Simulation summary

At the r2SCAN+rVV10 on rev-vdW-DF2 geometries level, an ordered monolayer of the phosphonic acid C8H19O3P (R-PO(OH)2 → RPO3H* + ½ H2, R = octyl) on bare Co(0001) (3.17 molecules per nm², 1 per cell) (remark: not checked against measurements; uncertain by about 0.2 μB) shows a FM slab spin moment difference, coated minus uncoated of 0.4 μB per molecule.